InAlB₄N₆ [P3m1], substitutional Pb on the Al site (Pb_Al), 1 in every 4 substituted
functional: HSE
remark: doubtful
total spin magnetic moment of the cell: 0.500 μB
maximum local spin moment: 0.176 μB